We ran HSE06 hybrid DFT on F/Si(111) and found that its ionization energy is 7.11 eV.
We ran VASP (HSE06) on ⅔ H + ⅓ OH on Si(111) and found that its ionization energy is 4.86 eV and its vacuum level relative to the conduction band minimum is 3.69 eV.
We ran VASP (HSE06) on ⅔ CN + ⅓ P on the C face of 3C-SiC(111) at −2.3% strain and found that its ionization energy is 10.7 eV and its vacuum level relative to the conduction band minimum is 8.64 eV.
We ran our DFT code (r2SCAN) on the 1:1:1 Br/Cl/NC-terminated Si(111) surface (ε = +2%) and found that its ionization energy is 6.63 eV and its vacuum level relative to the conduction band minimum is 6.01 eV.
We ran HSE06 hybrid DFT on CH3-grafted silicon (111) with an applied strain of −2.5% and found that its ionization energy is 3.83 eV and its vacuum level relative to the conduction band minimum is 3.00 eV.
When ⅔ NC + ⅓ N on Ge(111) at +0.5% strain is calculated with VASP (HSE06), the ionization energy is 8.03 eV and the vacuum level relative to the conduction band minimum is 7.41 eV.
We ran HSE06 hybrid DFT on the diamond C(111) surface with 2/3 ML H and 1/3 ML OH at a strain of −1% and found that its ionization energy is 4.39 eV.
When the C-terminated 3C-SiC(111) surface functionalized with a 1:1:1 CN/F/P monolayer at a strain of −1% is calculated with our DFT code (r2SCAN), the ionization energy is 9.48 eV and the vacuum level relative to the conduction band minimum is 7.83 eV.